Computed values

Crystal; System; Functional; Shortest Sn-Al distance from the solute [Å]; Shortest Sn-Rh distance from the solute [Å]; V_Vor(Sn solute) [Å^3]
RhAl (CsCl prototype), Σ3 (111)[1-10] symmetric tilt grain boundary, Sn on Al site; most stable site, one solute atom per 0.61 nm²; r²SCAN; 2.49; 2.61; 15.0